DFT results

a free-standing (100) film of 6 cation layers cut from monoclinic (P21/c) HfO2, with 1 × (3 O replaced by 2 N) on each face per 27 Å² cell by r2SCAN+rVV10 (remark: not checked against measurements) → cation sublattice layer spacing L1–L2 (L1 at the face with the higher vacuum level E_vac) 2.031 angstrom, cation sublattice layer spacing L2–L3 (L1 at the face with the higher vacuum level E_vac) 2.764 angstrom, cation sublattice layer spacing L3–L4 (L1 at the face with the higher vacuum level E_vac) 2.234 angstrom, cation sublattice layer spacing L4–L5 (L1 at the face with the higher vacuum level E_vac) 2.787 angstrom, cation sublattice layer spacing L5–L6 (L1 at the face with the higher vacuum level E_vac) 2.048 angstrom
amorphous In-Ga-Zn oxide (In:Ga:Zn = 2:2:1), O atom (of a hydroxyl; neighbours Zn at 1.93 Å (which has 4 O), In at 2.13 Å (6 O), In at 2.29 Å (5 O); H at 1.044 Å; 1.04 Å from the defect) at interstitial H (charge -1; as a hydroxyl; nearest metals Zn at 2.3 Å, Ga at 2.4 Å, Ga at 2.4 Å, In at 2.8 Å and In at 2.9 Å) by r2SCAN ΔSCF (remark: a learned potential made the glass; it may ionize in a larger cell; metals trap two of the electrons, and in HSE06 such forms are almost never as stable as charge +1; without the cell's charged background, about 0.2 eV higher per unit of positive charge) → O 1s binding energy relative to the average for oxygen in the defect-free film 0.08 eV
the first transition state in the aqueous cleavage of the Si-O bond of Si(OH)3-OSiH3 (a cluster model of SiO2) by HF, no further explicit waters, etchant at 1 mol/L, associative path; at this point: Si-F forms and H transfer by ωB97M-V/SMD//B3LYP-D4 → Si-O Wiberg bond order (bond to the leaving group) 0.71, IAO charge on the central Si atom 1.96 e, net atomic charge of the leaving O from IAO population analysis -1.03 e, WBI of the forming Si–F bond 0.20
Cu in Fm-3m, cubic, B step edge (close-packed, triangular microfacet) on the (111) face, vicinal model: unreconstructed (775), single-height steps, terrace width = 13.8 Å by RPBE on rescaled PBEsol geometries (remark: such dipoles came out smaller than the few measured ones) → electric dipole moment of one repeat length of step (positive for work function change ΔΦ < 0) 0.127 D
rock-salt MgO, v_O–v_Mg pair, charge -1, spin 1/2, about C4v symmetry, nucleus: O with 6 Mg at 2.09 to 2.11 Å, 4.67 Å from the atom with the most spin, mean of 4 alike by hybrid DFT (HSE06) → ¹⁷O isotropic hyperfine coupling constant -1.51 MHz, axial component of the ¹⁷O hyperfine tensor, (A∥ − A_iso)/2 -0.16 MHz, ¹⁷O nuclear quadrupole coupling e²Qq/h -0.04 MHz, Voronoi atomic spin population ρ 0.001 electrons
4H-SiC in P63mc, hexagonal, O_i–Al_Si pair, 4H polytype, charge -1, Cs symmetry, atom: the defect's O, with 1 C, 1 Si and 1 Al as neighbours by DFT (r2SCAN) → maximum eigenvalue of the atom's 3×3 on-site Hessian block (all other atoms frozen) 66.0 eV/Å², middle eigenvalue of the on-site force-constant matrix with all other atoms held fixed 14.4 eV/Å², minimum principal value of the onsite force-constant tensor Φii (all other atoms clamped) 2.77 eV/Å²
dissociative attachment process e + C2F5 → F + C2F4⁻ in the gas phase, parent molecule: pentafluoroethyl radical by CCSD(T)//ωB97X-D3(BJ) (remark: not checked against measurements) → Eth (thermochemical, 0 K) 3.19 eV
Ga(CH3)3 on bare Mo(110), coverage 0.89 per nm², reacted: split into GaCH3 (on Mo) and 2 × CH3 (on Mo), 2 Ga-C bonds opened by r2SCAN+rVV10 (remark: this method missed its lab check; other products may be lower) → reactive adsorption energy E_ads vs. gas-phase adsorbate (more negative = stronger binding) -3.84 eV